Calculated properties

bare Cu(100), ordered monolayer of the phosphonic acid C18H39O3P (R-PO(OH)2 → RPO3* + H2, R = octadecyl), 4.51 molecules per nm², 2 per cell by optB88-vdW on rev-vdW-DF2 geometries (remark: not checked against measurements; noisy by about 0.05 eV) → work function of the uncoated surface 4.83 eV